First-principles data

| Crystal | System | Theory | Remark | I$_{IR}$ per cell (E ⊥ surface) [km/mol] |
|---|---|---|---|---|
| α-cristobalite SiO$_{2}$(101) with a single-silanol density of 4.9 nm⁻² | band of the O-H stretch of OH bonded to Si (one mode per cell) at the reacting site after the step O-HfBr3* + NH3 → O-HfBr2(NH2)* + HBr (earlier: HfBr4 binds at O-H and loses Br as HBr), 1.6 nm² per periodic cell | HSE06-D3(BJ) | not checked against measurements; the product may have lower forms | 9.4 |
| clean (111) surface of iridium | band of the antisymmetric deformation of CH3 bonded to O (2 modes per cell) at the reacting site before the step OMe* + H* → MeOH (earlier: MeOH dissociates at a bond to H), 1.0 nm² per periodic cell | PBEsol | not checked against measurements | 0.8 |
| clean (110) surface of tungsten | band of the C-O stretch of O bonded to C and W (one mode per cell) at the reacting site after the step Mo(CO)6 → Mo(CO)5* + CO*, 1.1 nm² per periodic cell | rev-vdW-DF2 | not checked against measurements; the product may have lower forms | 4.0 |
| Si(100)-(2×1), with one NH2 and one H on each dimer, and every NH2 on the same side of the row | band of the rock of CH2 bonded to C and N (mixed with the rock of CH3 bonded to C; one mode per cell) at the reacting site after the step N-H* + Hf(NEtMe)4 → N-Hf(NEtMe)3* + HNEtMe, 1.2 nm² cell | rev-vdW-DF2 | not checked against measurements; the product may have lower forms | 0.0 |
| OH/H-terminated AlN(10$\bar{1}$0) (one OH on each surface Al, one H on each surface N) | band of the bend of NH bonded to three Al (the higher in wavenumber of 2 such; one mode per cell) at the reacting site after the step O-H* + HfCl4 → O-HfCl3* + HCl, 0.9 nm² per periodic cell | rev-vdW-DF2 | not checked against measurements; the product may have lower forms | 0.0 |
| clean (110) surface of molybdenum | band of the rock of CH3 bonded to Al (mixed with the rock of CH3 bonded to Al and Mo; the higher in wavenumber of 2 such; one mode per cell) at the reacting site after the step AlHMe2 → AlMe2* + H*, 1.1 nm² per periodic cell | PBEsol | not checked against measurements; the product may have lower forms | 14 |
| (0001)-oriented β-Si$_{3}$N$_{4}$ with 6.0 NH$_{2}$ and 6.0 NH surface species per nm² | band of the antisymmetric Mo-C stretch of C bonded to Mo and O (3 modes per cell) at the reacting site after the step Mo(CO)6 → Mo(CO)5* + CO, 1.5 nm² per periodic cell | PBEsol | not checked against measurements; the product may have lower forms; less sure, as it couples to atoms that were held | 0.8 |
| ruthenium(0001) carrying a quarter monolayer of oxygen in hcp hollows, (2×2) | band of the symmetric N-C stretch of CH3 bonded to N (4 modes per cell) at the reacting site after the step Hf(NMe2)4 → Hf(NMe2)3* + NMe2*, 1.0 nm² per periodic cell | rev-vdW-DF2 | not checked against measurements; the product may have lower forms | 47 |
| amorphous InGaZnO$_{4}$ surface with 6.9 OH groups per nm² | band of the Ga-O stretch of O bonded to Ga and Si (mixed with the antisymmetric Si-O stretch of O bonded to Ga and Si; the higher in wavenumber of 2 such; one mode per cell) at the reacting site after the step O-H* + O-SiMe2(NMe2)* → (O)2SiMe2* + HNMe2 (earlier: SiMe2(NMe2)2 binds at O-H and loses NMe2 as HNMe2), 1.2 nm² per periodic cell | r2SCAN+rVV10 | not checked against measurements; one small patch, and a learned potential made the glass; the product may have lower forms | 2.2 |
| Ge(001)-(2×1):H surface (termination intact outside the sites involved) | band of the symmetric Ge-B stretch of BH2 bonded to two Ge (one mode per cell) at the reacting site after the step B2H6(g) → BH3* + BH3(g) (at the two atoms of one dimer (bare Ge and bare Ge)), 2.6 nm² per periodic cell | r2SCAN+rVV10 | not checked against measurements; the product may have lower forms | 0.8 |
| clean (100) surface of copper | band of the rock of CH3 bonded to N (the highest in wavenumber of 4 such; one mode per cell) at the reacting site after the step SiMe3(NMe2) → SiMe3* + NMe2*, 1.0 nm² per periodic cell | PBEsol | not checked against measurements; the product may have lower forms | 1.5 |
| hydroxylated (0001) surface of α-Al$_{2}$O$_{3}$ at a bridging OH coverage of 15.3 nm⁻² | band of the antisymmetric deformation of SiH3 bonded to O (mixed with the O-Si stretch of SiH3 bonded to O; 2 modes per cell) at the reacting site after the step O-H* + SiH3(NSi2H6) → O-SiH3* + disilazane, 1.4 nm² per periodic cell | PBEsol | not checked against measurements; the product may have lower forms | 1.3 |
| hydroxylated monoclinic HfO$_{2}$($\bar{1}$11) with terminal and bridging OH densities of 2.3 and 2.3 nm⁻² respectively | band of the antisymmetric Hf-O stretch of O bonded to three Hf and Ru (mixed with the Hf-O stretch of O bonded to two Hf and Ru; the lower in wavenumber of 2 such; 2 modes per cell) at the reacting site after the step O-H* + RuCp2 → O-Ru(C5H5)* + CpH, 1.3 nm² per periodic cell | r2SCAN+rVV10 | not checked against measurements; the product may have lower forms | 15 |